DFT results

* GeBi$_{2}$Te$_{4}$ (R$\bar{3}$m), +2% biaxial strain in the (10-10) plane, other dimensions held: GFN1-xTB (tight binding) E$_{strain}$ 6.362 meV/atom, avg. in-plane stress (+ = tension) 1.542 GPa
* Ti2ZrMoSe8 (C2/m): rVV10 lowest optical phonon frequency at Γ (imaginary shown as negative) 52.09 cm-1